According to ωB97M-V without VV10//ωB97X-D3(BJ), gaseous Mg(EtCp) (name: (ethylcyclopentadienyl)magnesium) has a magnitude of the dipole moment of 0.56 D.
At the ωB97M-V without VV10//ωB97X-D3(BJ) level, gaseous WI3 (name: tungsten triiodide) shows a magnitude of the dipole moment of 0.00 D.
At the PBE0-D3(BJ) level, gaseous Ti(NMe2)3(NEt2) shows a magnitude of the dipole moment of 0.16 D, a HOMO energy, E_HOMO of -5.74 eV, a calculated ΔE_HOMO-LUMO of 5.29 eV, a ZPVE of 1005.7 kJ mol⁻¹, a molar entropy under standard conditions of pressure, 298 K of 667 J/(mol K) and a harmonic frequency of the mode with the highest IR intensity of 2963 cm-1.
According to scalar-relativistic r2SCAN, an isolated neutral H–Te atom pair (lowest state found, positive when the dipole vector (− to +) points toward Te) has a net electric dipole at a pair distance of 1.2 Å of -0.62 D, a net electric dipole at a pair distance of 1.3 Å of -0.51 D and a net electric dipole at a pair distance of 1.4 Å of -0.41 D.
At the PBE0-D3(BJ) level, gaseous ScCp2(vinyl) shows a magnitude of the dipole moment of 1.78 D, a HOMO energy, E_HOMO of -6.46 eV, a calculated ΔE_HOMO-LUMO of 5.03 eV, a ZPVE of 549.9 kJ mol⁻¹, a molar entropy under standard conditions of pressure, 298 K of 470 J/(mol K) and a harmonic frequency of the mode with the highest IR intensity of 808 cm-1.
At the ωB97M-V without VV10//ωB97X-D3(BJ) level, gaseous SiEtF2 (name: ethyldifluorosilicon) shows a magnitude of the dipole moment of 2.27 D.
According to scalar-relativistic r2SCAN, an isolated neutral O–Au atom pair (lowest state found, positive when the dipole vector (− to +) points toward Au) has a net electric dipole at a pair distance of 0.2 Å of 0.01 D, a net electric dipole at a pair distance of 0.25 Å of 1.05 D, a net electric dipole at a pair distance of 0.3 Å of 1.31 D, a net electric dipole at a pair distance of 0.35 Å of 1.13 D, a net electric dipole at a pair distance of 0.4 Å of 0.72 D and a net electric dipole at a pair distance of 0.45 Å of 0.26 D.
At the scalar-relativistic r2SCAN level, an isolated neutral V–Tl atom pair (lowest state found, positive when the dipole vector (− to +) points toward Tl) shows a net electric dipole at a pair distance of 2.2 Å of -1.43 D and a net electric dipole at a pair distance of 2.4 Å of -1.56 D.